| Crystal | Symmetry | Functional | Result |
|---|---|---|---|
| ThSnC3 | P-3m1 | DFT (r2SCAN) | calculated density 7.60 g/cm3; E_hull (compound itself excluded from the hull) 207 meV per atom; cohesive energy Ec 6.50 eV atom⁻¹; DOS at the Fermi level 0.36 per eV per atom |
| Zr2Ir2SbAs | No. 115 | r2SCAN+rVV10 | calculated density 10.57 g/cm3; E_hull (compound itself excluded from the hull) 21 meV per atom; cohesive energy Ec 6.55 eV atom⁻¹ |